With r2SCAN+rVV10//rev-vdW-DF2, we obtain for the reaction Ru(EtCp)* → Ru(cyclo[C(CH2CH2)CHCHCHCH])* + H* on Ru(10-11) (remark: this method puts whole depositions too far uphill) a reaction energy for separately adsorbed reactants and products of -0.35 eV.